Calculated properties

formula	case	functional	remark	log10 θ_eq of the intact molecule at 250 °C, neglecting reactions
OH-terminated amorphous HfO₂ (6.7 OH nm⁻²)	(cyclopentadienyl)tris(dimethylamido)hafnium adsorbed on a full inhibitor layer of 1,2,4-triazole (bound by triazole + OH* → C2H2N3* + H2O; 4.2 per nm²), A = 1.19 nm², P = 10 Pa	transition-state theory on r2SCAN+rVV10	not checked against measurements; one patch of a glass that a learned potential made; with estimated vibrations	-11.1